When TiN on nitride planes Al·Al·Al·Al·Al·Al·Al·Al·Ga·Ga·Ga on GaN at −1% strain, In in channel plane 2 is calculated with GGA-PBEsol (remark: planes in order from the GaN), the sheet density is 15.4 10¹²/cm², the mean barrier height is 1.78 eV, the least buckling of a nitride plane is 0.58 Å, the depth of the electron gas is 3.64 Å and the subband splitting is 0.919 eV.

We ran GGA-PBEsol on TiC/AlN (14 ML)/GaN at −1.9% strain with In in channel layer 2 (remark: planes in order from the GaN) and found that its sheet density is 19.3 10¹²/cm², its mean barrier height is 2.29 eV, its least buckling of a nitride plane is 0.59 Å, its depth of the electron gas is 3.61 Å and its subband splitting is 1.02 eV.

We ran PBE on NbN on nitride planes Al·Al·Al·Al·Al·Al·Al·In·Al·Al·Al·Al on GaN at −0.3% strain, In in channel plane 3 (remark: planes in order from the GaN) and found that its sheet density is 14.8 10¹²/cm², its least buckling of a nitride plane is 0.58 Å, its depth of the electron gas is 5.92 Å and its subband splitting is 0.803 eV.

When Hf on nitride planes Al·Al·Al·Ga·Al·Al·Ga·Al·Al·Ga·Al·Al on GaN at −1% strain, In in channel plane 3 is calculated with PBE (remark: planes in order from the GaN), the sheet density is 20.0 10¹²/cm², the mean barrier height is 1.30 eV, the least buckling of a nitride plane is 0.59 Å, the depth of the electron gas is 5.89 Å and the subband splitting is 1.04 eV.

We ran LDA on NbC on nitride planes Al·Al·Al·Al·Al·Al·Al·Al·Al·Al·Al·Al·Al·Al on GaN at −2.4% strain, In in channel plane 4 (remark: planes in order from the GaN) and found that its sheet density is 25.3 10¹²/cm², its mean barrier height is 2.25 eV, its least buckling of a nitride plane is 0.58 Å, its depth of the electron gas is 7.75 Å and its subband splitting is 1.18 eV.

When scandium on thirteen monolayers of aluminum nitride on GaN at a strain of +0% with indium in atomic plane 2 of the channel is calculated with PBE (remark: planes in order from the GaN), the sheet density is 42.5 10¹²/cm², the mean barrier height is 1.35 eV, the least buckling of a nitride plane is 0.57 Å, the depth of the electron gas is 3.67 Å and the subband splitting is 0.881 eV.

We ran PBE on Ti on nitride planes Al·Al·Al·Ga·Al·Al·Al on GaN at −2.4% strain, In in channel plane 2 (remark: planes in order from the GaN) and found that its sheet density is 14.2 10¹²/cm², its mean barrier height is 1.56 eV and its depth of the electron gas is 3.83 Å.

We ran LDA on HfN on nitride planes Al·Ga·Al·Ga·Al·Ga on GaN at +0% strain, In in channel plane 2 (remark: planes in order from the GaN) and found that its sheet density is 12.3 10¹²/cm², its mean barrier height is 0.904 eV, its least buckling of a nitride plane is 0.55 Å, its depth of the electron gas is 3.26 Å and its subband splitting is 0.865 eV.

We ran PBE on MoN on nitride planes Al·Al·Al·Al·Al·Al·Al·Ga·Ga·Ga on GaN at −2.4% strain, In in channel plane 4 (remark: planes in order from the GaN) and found that its sheet density is 20.0 10¹²/cm², its mean barrier height is 1.62 eV, its least buckling of a nitride plane is 0.61 Å, its depth of the electron gas is 8.19 Å and its subband splitting is 1.19 eV.

When the TaC/AlN/GaN stack at +0% strain with a 10-ML-thick barrier and In in monolayer 4 of the channel is calculated with LDA (remark: planes in order from the GaN), the sheet density is 17.7 10¹²/cm², the mean barrier height is 2.18 eV, the least buckling of a nitride plane is 0.55 Å, the depth of the electron gas is 7.53 Å and the subband splitting is 1.01 eV.